Crystal	Space group	System	Theory	Result	lab value
TiGeO4	P21/c, monoclinic	-	DFT (r2SCAN)	highest phonon frequency 824 cm-1; mean phonon frequency 411 cm-1; Debye temperature of the mean phonon frequency 789 K; widest phonon gap 0 cm-1; zero point energy 76.5 meV/atom; isochoric specific heat at 298 K 0.580 J/(g K)	-
Y2Bi2O7	P21	-	DFT (r2SCAN)	spontaneous polarisation 21.4 μC/cm²; switching barrier upper bound 74.5 meV/atom; polar well depth upper bound 74.5 meV/atom; ideal switching field upper bound 114 MV/cm; non-polar reference's energy above the crystal 74.5 meV/atom	-
CuAlTeS	Cc, monoclinic	-	r2SCAN + SOC	undoped Seebeck coefficient with scattering by density of states (900 K) -616 μV/K	-
CaGaO(BO3)	Ccc2, orthorhombic	-	DFT (r2SCAN)	energy of formation -2.7 eV per atom	-
RbLi6(BO3)2F	Pnma, orthorhombic	at 300 K	DFT (r2SCAN)	frequency below which heat is carried in 100 nm grains (50%) 93 cm-1; frequency below which heat is carried in 100 nm grains (90%) 288 cm-1	-
CsIn3O5	Pnma, orthorhombic	-	DFT (r2SCAN)	rms displacement along one axis at 298 K (Cs) 0.126 Å; rms displacement along one axis at 298 K (In) 0.082 Å; rms displacement along one axis at 298 K (O) 0.096 Å	-
La3AlVS7	P63, hexagonal	at 300 K	DFT (r2SCAN)	cubic forces at classical thermal displacements percent of harmonic 17; four phonon percent of heat carrying phonons scattering 3; tunnelling percent of conductivity 8	-
zinc blende gallium phosphide	F-43m, cubic	-	DFT (r2SCAN)	elastic constant (C11) 143 GPa; elastic constant (C12) 60.9 GPa; elastic constant (C44) 73.2 GPa	C11 141.2 GPa (zincblende, single crystal, 300 K, n-type, 1-8e16 cm-3), C12 62.03 GPa, C44 70.47 GPa (zincblende, single crystal, 300 K, n-type, 1-8e16 cm-3)